| compound | symmetry | case | functional | remark | result |
|---|---|---|---|---|---|
| non-crystalline In–Ga–Zn oxide with [In]:[Ga]:[Zn] = 2:1:2 | - | O atom (bonded to 2 In and 2 Zn at 1.95 to 2.51 Å), defect-free, quenched sample 3 | HSE06 on r2SCAN geometries | such values missed their lab check; a learned potential made the glass | oxygen-17 quadrupolar coupling C_Q -3.86 MHz |
| m-HfO2 | - | vacancy–F complex (v_O–F_O), in its lowest form at each charge | DD-r2SCAN | the pair may not be bound; not checked against measurements | lowest diagonal component of the elastic dipole tensor in its principal axes, for charge state +3 and a Fermi level at the valence band edge (positive if it swells the crystal) -6.4 eV; middle principal elastic dipole moment at charge +3, Fermi level at VBM (sign convention: positive expands the crystal) 4.6 eV; largest elastic dipole eigenvalue at charge +3, Fermi energy at the valence-band maximum (positive if the lattice expands) 7.7 eV |
| an extra Cu atom in porous organosilicate glass (SiCOH) with two methyl groups to three Si | - | charge -1, Fermi level at mid-gap, mean over cells' lowest sites | DD-PBE0 on r2SCAN geometries | not checked against measurements; the glass is a bond-switching model | formation energy with μ_Cu set to the energy of an isolated Cu atom 2.26 eV |
| H atom transfer from adsorbed CH2OH to the Si-terminated Mo5Si3(110) surface, leaving HCHO* | - | - | r2SCAN+rVV10//rev-vdW-DF2 | not checked against measurements | energy change of the surface reaction, each species adsorbed on its own -1.08 eV |
| Br in place of one Si atom 3.1 Å below the Si-terminated PtSi(011) surface | - | axes b < a < c | RPBE on rescaled rev-vdW-DF2 geometries | the same calculation in rev-vdW-DF2 missed its lab check on pure metals | substitution energy ΔE_sub (Br source: HBr gas minus 0.5 H2, Si sink: solid Si) 3.84 eV; seg. energy (ref. like site at depth 5.1 Å, negative favors this site) 0.19 eV |
| SiO2 (amorphous, densified) | - | reaction Si-O + H2O → Si-OH + H-O of one molecule with one Si-O bond, at one 1.62 Å bond picked for a low transition state, with the attacked Si bonded to 4 O, and the leaving O to 2 Si at an angle of 138° to the bond, in the product | r2SCAN+rVV10 | the glass is a bond-switching model | leaving-group distance d(Si–O_lg) at the attacked Si 2.24 Å; distance from the molecule-derived O to the attacked Si site 1.63 Å; O(molecule)–H(transferred) distance 3.38 Å; distance of the transferred hydrogen atom from the leaving oxygen atom 0.97 Å |
| clean (111)-oriented platinum surface | - | one impact of a neutral 6.8 eV Xe atom, incident at 45° from the normal, on a line that passes 1.61 Å from Pt at the top and 1.20 Å from Pt at the top, slab at 0 K, depths below the host's highest atom, negative above it | r2SCAN molecular dynamics | one trajectory, not a mean | kinetic energy of the impinging particle at a simulation time of 1.3 fs 6.86 eV; kinetic energy of the impinging particle at a simulation time of 24 fs 6.91 eV; kinetic energy of the impinging particle at a simulation time of 44.4 fs 6.92 eV; kinetic energy of the impinging particle at a simulation time of 64.8 fs 6.83 eV; kinetic energy of the impinging particle at a simulation time of 85.6 fs 6.16 eV; kinetic energy of the impinging particle at a simulation time of 103.6 fs 4.95 eV |
| amorphous TiO2 with 4.1 OH per nm² | - | reaction O-[C3H9Si]* + Ti(NMe2)4 → O-Ti(NMe2)3* + [C3H9Si]NMe2 (Ti(NMe2)4 = tetrakis(dimethylamido)titanium) at a full inhibitor layer of (dimethylamino)trimethylsilane (bound by SiMe3(NMe2) + H* → SiC3H9* + C2H7N; 3.4 per nm²), less one molecule per cell,, 1.46 nm² cell, gas at 10 Pa | transition-state theory on optB88-vdW//r2SCAN+rVV10 | not checked against measurements; one patch of a glass that a learned potential made; with estimated vibrations | log10 of the rate constant from the adsorbed state in s⁻¹ at 250 °C -10.9 |
| the fcc Cu(111) / 12 N atoms per nm² / fcc Cu(111) junction | - | listed from the bottom up, close-packed rows parallel, the two leads twinned | r²SCAN | an idealized interface; a lower structure may exist | net areal charge of the N from Bader (QTAIM) partitioning -16.0 e/nm² |
| InGaZnO4 in the amorphous state | - | H atom (neighbours Ga at 1.60 Å (which has 4 O); nearest O at 2.39 and 2.43 Å) at interstitial H (charge -1; as H on metal; nearest metals Ga at 1.6 Å, Ga at 2.6 Å, In at 2.7 Å, Zn at 2.9 Å and Ga at 3.0 Å) | LAK on r2SCAN geometries | such values missed their lab check, which had only other elements; a learned potential made the glass; usually not the lowest form at this charge | ²H C_Q 0.069 MHz; EFG tensor asymmetry 0.12 |
| Mo (110), bare | - | reaction Mo(cht)(CO)3 → Mo(cht)(CO)2* + CO* (Mo(cht)(CO)3 = tricarbonyl(cycloheptatriene)molybdenum) at a full inhibitor layer of 3-hexyne (bound by hexyne → C6H9* + ½ H2; 3.3 per nm²), 1.54 nm² cell, gas at 10 Pa | transition-state theory on optB88-vdW//r2SCAN+rVV10 | not checked against measurements; a spectator ligand has slipped on or left its metal; an unconfirmed saddle; with estimated vibrations | log10 of the net turnover frequency in s⁻¹ at 150 °C, neglecting competing reactions -22.4; log10 of the net turnover frequency in s⁻¹ at 250 °C, neglecting competing reactions -18.9; log10 of the net turnover frequency in s⁻¹ at 350 °C, neglecting competing reactions -16.6 |
| a 2-atom Ru cluster on β-Si3N4(10-10) with 4.5 NH2 and 4.5 NH per nm² | - | unreacted with the surface | HSE06+D3(BJ)//r2SCAN+rVV10 | the same calculation in r2SCAN+rVV10 missed its lab check; may include a change of the surface itself; a lower flat form between the capping groups may have been missed | energy of the heaped or upright form less the flat-lying form -0.10 eV |
| first transition state in the aqueous cleavage of the Si-H bond of Si(SiH3)(OH)2-H (a cluster model of silicon) by OH⁻ | - | 3 further explicit waters, etchant at 1 mol/L, associative path; at this point: Si-O forms | B3LYP-D4/C-PCM | - | Si–H distance to the leaving group 1.504 Å; imag. freq. (abs. value) 150 cm-1; forming Si–O bond distance 2.412 Å; angle between the incoming and leaving groups at the reaction center 177 deg |
| a 6-atom Ta cluster on bare tetragonal W2N(001), of the β-Mo2N type | - | unreacted with the surface | GGA-PBEsol | the same calculation in r2SCAN+rVV10 missed its lab check; a larger cell may hold a lower, longer shape; rests on an intact structure that is metastable against reacting with the surface; the surface is metastable, as it has a lower form | energy of the heaped or upright form less the flat-lying form 0.60 eV |
| Σ21 (541)[-111] symmetric tilt grain boundary in CsCl-type IrAl | - | - | r2SCAN + Landauer transport | this method missed its lab check on pure metals' clean boundaries; may not be converged | specific resistance 9.12 fΩ m²; average reflection probability R 73.9 %; Landauer conductance per unit cross-sectional area 0.08101 ×10¹⁵ S/m² |
| gas-phase reaction Si(CH3)3(NHSi(CH3)3) + SiH(NH2)3 → SiH(CH3)3 + Si(CH3)3(NHSi(NH2)3) | - | second reactant: a molecular model of a hydride on nitride; surface modeled: silicon nitride | ωB97X-D3(BJ) | - | entropy of reaction at 298 K and 1 bar -10.9 J/(mol K); ΣZPE(products) − ΣZPE(reactants) 2.3 kJ/mol |
| gas-phase dissociative electron attachment e⁻ + Se(SiMe3)Cl → Se(SiMe3)⁻ + Cl | - | - | B2GP-PLYP-D3(BJ)//ωB97X-D3(BJ) | not checked against measurements | thermodynamic threshold (T = 0 K) 0.16 eV |
| reaction Ru(cyclo[C(CH(CH2)(CH3))CHCHC(CH3)CHCH])* → Ru* + cyclo[C(CH(CH2)(CH3))CHCHC(CH3)CHCH]* on Ru(10-15) | - | - | RPBE//rev-vdW-DF2 | the barrier may be far too high, as the path may not begin at the reactant's lowest pose | forward activation barrier from the adsorbed reactant 1.14 eV |
| Si | - | Ga–B complex (Ga_Si–B_Si), charge -1, spin 1/2, about C3v symmetry, nucleus: Si with 4 Si at 2.36 to 2.37 Å, 5.77 Å from the atom with the most spin, mean of 3 alike | DD-PBE0 on HSE06 geometries | probably depends on the cell's size; the isotropic part lacks core polarization | ²⁹Si Fermi contact term -2.21 MHz; b(²⁹Si) (A∥ = a + 2b) -1.35 MHz |
| a-Ga-Zn-O (cation ratio Ga:Zn = 2:1) | - | O atom (of a hydroxyl; neighbours Zn at 1.94 Å (which has 4 O), Zn at 2.03 Å (3 O), Zn at 2.10 Å (4 O); H at 0.984 Å; 0.98 Å from the defect) at interstitial H (charge -1; as a hydroxyl; nearest metals Zn at 2.6 Å, Zn at 2.6 Å, Zn at 2.6 Å, Zn at 2.7 Å and Zn at 2.7 Å) | LAK on r2SCAN geometries | such values missed their lab check; a learned potential made the glass; metals trap two of the electrons, and in HSE06 such forms are almost never as stable as charge +1; includes a lasting rearrangement of the glass | oxygen-17 quadrupolar coupling C_Q -6.09 MHz; EFG tensor asymmetry 0.26 |
| gas-phase ion-pair formation e⁻ + 4-FC6H4NH2 → C6H4F⁺ (SMILES Fc1cc[c]cc1) + NH2⁻ + e⁻ | - | parent molecule: 4-fluoroaniline | r2SCAN-D4//ωB97X-D3(BJ) | not checked against measurements | thermodynamic threshold (T = 0 K) 12.22 eV |
| e + VS → V+ + S- + e (ion-pair production, gas phase) | - | - | B2GP-PLYP-D3(BJ)//ωB97X-D3(BJ) | not checked against measurements | thermodynamic threshold (T = 0 K) 8.80 eV |
| tetragonal (P42/nmc) Hf0.5Zr0.5O2 with In on 12.5% of the cation sites and Nb on 12.5% of the cation sites | - | stress-free, one quasi-random Hf12Zr12In4Nb4O64 cell | HSE | not checked against measurements; the tetragonal cell is distorted, and is tetragonal only on average | shortest pseudocubic lattice parameter 5.064 Å; middle pseudocubic lattice parameter 5.076 Å; longest cell edge in the pseudocubic setting 5.277 Å |
| perovskite-type CaZrO3 | - | (001) film at +3% biaxial strain, space group Cc, pseudocubic axes a ≤ b | LDA | the same calculation in PBEsol on the r2SCAN+rVV10 structure missed its lab check | optical dielectric constant along the a axis 4.54; electronic dielectric constant ε∞ along b 4.54; electronic (ion-clamped) permittivity along c 4.52 |
| LaCu2 | P6/mmm | - | RPBE + Boltzmann transport | the same calculation in r2SCAN missed its lab check | phonon-limited electrical resistivity along a at 373 K 20.7 μΩ cm; phonon-limited electrical resistivity along c at 373 K 35.8 μΩ cm; directionally averaged electron-phonon resistivity at 373 K 24.1 μΩ cm |
| the gas-phase dissociative electron attachment e⁻ + HfO(OH)2 → Hf(OH)2 + O⁻ | - | - | B2GP-PLYP-D3(BJ)//ωB97X-D3(BJ) | not checked against measurements | thermodynamic threshold (T = 0 K) 5.57 eV |
| hcp-Ru(0001)/B1-TiN(001)/hcp-Ru(0001) trilayer with a spacer 2 atomic planes thick | - | listed from the bottom up, matched at 16:11:16 surface cells, strained by up to 2.1%, each crystal's close-packed rows turned from the last one's by 4° then 4° | r²SCAN | an idealized interface | d_int (lower Ru to TiN) 2.28 Å; d_min(Ru-N) between the bottom Ru and the TiN 2.21 Å; d_min(Ru-Ti) between the bottom Ru and the TiN 2.41 Å |
| rutile GeO2 | - | Ti on the Ge site (Ti_Ge), in its lowest form at each charge | r²SCAN | the supercell may bias an open shell's anisotropy; not checked against measurements | lowest diagonal component of the elastic dipole tensor in its principal axes, for charge state -1 and a Fermi level at the valence band edge (positive if it swells the crystal) 5.1 eV; middle principal elastic dipole moment at charge -1, Fermi level at VBM (sign convention: positive expands the crystal) 11.9 eV; largest elastic dipole eigenvalue at charge -1, Fermi energy at the valence-band maximum (positive if the lattice expands) 14.9 eV |
| Ni2Si | Pnma | Ge on the Ni site (Ge_Ni), the 4c Ni site whose nearest neighbor is Si at 2.32 Å | GGA-PBEsol | not checked against measurements | E_f − E_f,min for Ge sites, Ni-rich limit bounded by zero native defect formation energy 3.29 eV; E_f − E_f,min for Ge sites, Si-rich limit bounded by zero native defect formation energy 0.03 eV; relative formation energy of Ge (most stable site = 0) at chemical potentials midway between the two limits 1.66 eV |
| gas-phase reaction TeH(NEtMe) → Te + HNEtMe | - | - | CCSD(T)//PBE0-D3(BJ) | not checked against measurements; spin-orbit coupling is treated only roughly | 298 K reaction enthalpy 53.9 kJ/mol |
| hydroxylated ZrO2(-111) in the monoclinic phase, with 4.5 bridging OH/nm² | - | H2 adsorbed on a full inhibitor layer of aniline (bound by aniline + OH* → C6H6N* + H2O; 2.3 per nm²), 1.33 nm² cell | optB88-vdW//r2SCAN+rVV10 | r2SCAN+rVV10 missed its lab check on layers' densities and losses | adsorption energy for molecular (undissociated) adsorption, negative if favorable -0.11 eV |
| Co–Ba pair (neutral atoms, isolated) | - | lowest electronic state found, spin-unrestricted | scalar-relativistic r2SCAN | spin-contaminated, so the true ground state's may differ | Nα − Nβ at R = 0.45 Å 1; Nα − Nβ at R = 2.2 Å 1 |